Calculated properties

hexagonal Pd3B in P6322 by LDA (VWN) -> density of states within about 0.2 eV of the Fermi level 0.350 states/eV per atom
trigonal La2Ag3NiAl2 in P3m1, at the lattice parameters of La2Pd3NiAl2 by HSE06 -> density of states within about 0.2 eV of the Fermi level 0.583 states/eV per atom
orthorhombic Cr2InB2 in Cmmm, under uniaxial strain of +4.5% in the [010] direction, other dimensions fixed by HSE06 -> density of states within about 0.2 eV of the Fermi level 0.514 states/eV per atom, energy relative to the unstrained cell 16.05 meV/atom, uniaxial stress, positive in tension 9.882 GPa
cubic TaCu3 in Pm-3m, at the lattice parameters of TaCo3 by r²SCAN -> density of states within about 0.2 eV of the Fermi level 1.272 states/eV per atom, mean Fermi velocity 2.631 10⁵ m/s
hexagonal Ti4SiC2S in P-6m2 by AM05 -> density of states within about 0.2 eV of the Fermi level 0.334 states/eV per atom
orthorhombic SrZnInSi2 in Imm2 by optB86b-vdW -> density of states within about 0.2 eV of the Fermi level 0.236 states/eV per atom
tetragonal Lu2Zr2Ag in I4/mmm by HSE03 -> density of states within about 0.2 eV of the Fermi level 1.211 states/eV per atom
MgSc3O in Pmmm by r²SCAN+D3(BJ) -> density of states within about 0.2 eV of the Fermi level 0.649 states/eV per atom